First-principles data

Q: What does DFT-r2SCAN give for LaMn4Sn6 intermetallic in No. 121?
A: The per-atom electron population of the occupied La(5d) states is 2.2, the mean energy of the filled lanthanum 5d states measured from the Fermi level is -2.49 eV, the per-atom electron population of the occupied La(4f) states is 0.2, the mean energy of the filled lanthanum 4f states measured from the Fermi level is -1.35 eV, the per-atom electron population of the occupied Mn(3d) states is 5.8 and the mean energy of the filled manganese 3d states measured from the Fermi level is -2.80 eV.

Task: estimate the r2SCAN+rVV10 result for Pt3TeS8 in No. 166.
Answer: per-atom electron population of the occupied Pt(5d) states 8.2, mean energy of the filled platinum 5d states measured from the valence band edge -4.78 eV, per-atom electron population of the occupied Te(5s) states 1.9, mean energy of the filled tellurium 5s states measured from the valence band edge -11.77 eV, per-atom electron population of the occupied Te(5p) states 3.0 and per-atom electron population of the occupied S(3p) states 4.4

Task: estimate the r2SCAN+U result for NaCu2CmF8 in No. 97.
Answer: per-atom electron population of the occupied F(2p) states 5.6 and mean energy of the filled fluorine 2p states measured from the valence band edge -3.55 eV

Q: What does DFT-r2SCAN give for Mg4In3Ga3 in I-43d?
A: The per-atom electron population of the occupied In(5s) states is 1.3, the mean energy of the filled indium 5s states measured from the Fermi level is -5.60 eV, the per-atom electron population of the occupied In(5p) states is 2.4, the mean energy of the filled indium 5p states measured from the Fermi level is -3.40 eV, the per-atom electron population of the occupied Ga(4s) states is 1.4 and the mean energy of the filled gallium 4s states measured from the Fermi level is -6.38 eV.